DFT results

Crystal, Space group, Functional, Net moment [μB/atom]
monoclinic Sr5Ni3Ga2O14, No. 5, r²SCAN, 0.00